{"formula": "Sb2TeSe2", "sg": "R-3m, no. 166", "case": "conduction electrons", "xc": "HSE06 with spin–orbit coupling", "highest power factor over relaxation time (300 K) [×10¹⁰ W/(m K² s)]": 20, "highest power factor over relaxation time (600 K) [×10¹⁰ W/(m K² s)]": 46, "highest power factor over relaxation time (900 K) [×10¹⁰ W/(m K² s)]": 75}